1. (010) monoclinic Rb2ZrCl4Br2 surface (space group No. 12), slab thickness = 10.9 Å: DFT (LDA) electron affinity 3.97 eV
2. CaGeSeO6 (space group P312), (11-20) surface, 4.9 Å film: DFT-HSE06 surface energy 0.76 J/m²
3. TiRh8, slab model of the (110) surface, slab thickness ca. 11 Å, Miller indices {100} in the underlying cubic lattice, Pd substitution at the outermost Rh positions: DFT-r2SCAN work function 4.68 eV
4. BaSi2 (space group P6/mmm): OFR2 (remark: doubtful: it includes the strain energy of another functional's geometry) formation energy -0.40 eV per atom [observed: BaSi2 (Pnma): formation enthalpy -36.6 kcal/mol (298 K)]